First-principles data

We ran transition-state theory on RPBE with PBEsol's prefactor on a single Cu adatom on Cu(111) with Ru in a quarter of its top layer (remark: not checked against measurements; the slab's magnetism may be an artefact; the added element's arrangement is assumed; only a scale, as the barrier is under 3 kT) and found that its hop frequency per pathway in the easiest direction at 400 °C is 1.4e+11 s⁻¹.
When a single iridium atom on the (10-10) face of ruthenium is calculated with transition-state theory on RPBE with PBEsol's prefactor (remark: the same calculation in r2SCAN+rVV10 missed its lab check on barriers; the slab's magnetism may be an artefact), the hop frequency per pathway in the easiest direction at 25 °C is 4300 s⁻¹, the hop frequency per pathway in the easiest direction at 100 °C is 320000 s⁻¹, the hop frequency per pathway in the easiest direction at 250 °C is 4.3e+07 s⁻¹ and the hop frequency per pathway in the easiest direction at 400 °C is 6.5e+08 s⁻¹.
We ran transition-state theory on r2SCAN+rVV10 with PBEsol's prefactor on one Rh adatom on Rh(111) with substitutional Al at x = 0.25 in the first atomic layer (remark: not checked against measurements; the slab's magnetism may be an artefact; the added element's arrangement is assumed) and found that its hop frequency per pathway in the easiest direction at 25 °C is 1.1e+07 s⁻¹, its hop frequency per pathway in the easiest direction at 100 °C is 1.3e+08 s⁻¹, its hop frequency per pathway in the easiest direction at 250 °C is 2.2e+09 s⁻¹ and its hop frequency per pathway in the easiest direction at 400 °C is 1.1e+10 s⁻¹.
When a single Pd adatom on W(110) is calculated with transition-state theory on r2SCAN+rVV10 (remark: this method missed its lab check on barriers), the hop frequency per pathway in the easiest direction at 25 °C is 2400 s⁻¹, the hop frequency per pathway in the easiest direction at 100 °C is 140000 s⁻¹, the hop frequency per pathway in the easiest direction at 250 °C is 1.3e+07 s⁻¹ and the hop frequency per pathway in the easiest direction at 400 °C is 1.7e+08 s⁻¹.
When a single W adatom on a pseudomorphic W monolayer on Mo(110) is calculated with transition-state theory on PBEsol with r2SCAN+rVV10's prefactor (remark: not checked against measurements; the added element's arrangement is assumed), the hop frequency per pathway in the easiest direction at 25 °C is 0.00043 s⁻¹, the hop frequency per pathway in the easiest direction at 100 °C is 0.58 s⁻¹, the hop frequency per pathway in the easiest direction at 250 °C is 2100 s⁻¹ and the hop frequency per pathway in the easiest direction at 400 °C is 200000 s⁻¹.
We ran transition-state theory on RPBE with r2SCAN+rVV10's prefactor on a single Cu adatom on bare CoSi2(111), ending in a Si-Co-Si trilayer (remark: the same calculation in r2SCAN+rVV10 missed its lab check on barriers) and found that its hop frequency per pathway in the easiest direction at 25 °C is 0.0054 s⁻¹, its hop frequency per pathway in the easiest direction at 100 °C is 6.5 s⁻¹, its hop frequency per pathway in the easiest direction at 250 °C is 21000 s⁻¹ and its hop frequency per pathway in the easiest direction at 400 °C is 1.9e+06 s⁻¹.
We ran transition-state theory on RPBE on an isolated Ru adatom on 2 ML of pseudomorphic Ni on Co(0001) (remark: not checked against measurements; the added element's arrangement is assumed) and found that its hop frequency per pathway in the easiest direction at 25 °C is 8.6e+10 s⁻¹.
We ran transition-state theory on RPBE with rev-vdW-DF2's prefactor on Zn/θ-TaN(0001) (single adatom, clean Ta-terminated surface) (remark: the same calculation in r2SCAN+rVV10 missed its lab check on barriers) and found that its hop frequency per pathway in the easiest direction at 25 °C is 8.2e+08 s⁻¹, its hop frequency per pathway in the easiest direction at 100 °C is 4.2e+09 s⁻¹, its hop frequency per pathway in the easiest direction at 250 °C is 2.6e+10 s⁻¹ and its hop frequency per pathway in the easiest direction at 400 °C is 7.3e+10 s⁻¹.
We ran transition-state theory on r2SCAN+rVV10 on an isolated Cu adatom on 2 ML of pseudomorphic Nb on Ta(110) (remark: not checked against measurements; the added element's arrangement is assumed) and found that its hop frequency per pathway in the easiest direction at 25 °C is 4.2e+07 s⁻¹, its hop frequency per pathway in the easiest direction at 100 °C is 3.2e+08 s⁻¹, its hop frequency per pathway in the easiest direction at 250 °C is 3.3e+09 s⁻¹ and its hop frequency per pathway in the easiest direction at 400 °C is 1.2e+10 s⁻¹.
When a single boron atom on the (111) face of iridium is calculated with transition-state theory on PBEsol with r2SCAN+rVV10's prefactor (remark: the same calculation in r2SCAN+rVV10 missed its lab check on barriers), the hop frequency per pathway in the easiest direction at 25 °C is 560 s⁻¹, the hop frequency per pathway in the easiest direction at 100 °C is 65000 s⁻¹, the hop frequency per pathway in the easiest direction at 250 °C is 1.5e+07 s⁻¹ and the hop frequency per pathway in the easiest direction at 400 °C is 2.9e+08 s⁻¹.
When a single Cu adatom on bare RuO2(110) is calculated with transition-state theory on RPBE with rev-vdW-DF2's prefactor (remark: the same calculation in r2SCAN+rVV10 missed its lab check on barriers; the slab's magnetism may be an artefact), the hop frequency per pathway in the easiest direction at 25 °C is 5.9e+08 s⁻¹, the hop frequency per pathway in the easiest direction at 100 °C is 3.2e+09 s⁻¹, the hop frequency per pathway in the easiest direction at 250 °C is 2.2e+10 s⁻¹ and the hop frequency per pathway in the easiest direction at 400 °C is 6.5e+10 s⁻¹.
We ran transition-state theory on PBEsol with r2SCAN+rVV10's prefactor on an isolated Ag adatom on Cl-terminated Si(100)-(2×1) (one Cl per dimer atom) (remark: the same calculation in r2SCAN+rVV10 missed its lab check on barriers) and found that its hop frequency per pathway in the easiest direction at 25 °C is 2.4e+09 s⁻¹, its hop frequency per pathway in the easiest direction at 100 °C is 8e+09 s⁻¹ and its hop frequency per pathway in the easiest direction at 250 °C is 3.1e+10 s⁻¹.